Computed values

r2SCAN gives tetragonal Rh4SrAs2 in P4_2/mnm an energy below which phonons contribute half of the electrical resistivity at 77 K of 15 meV.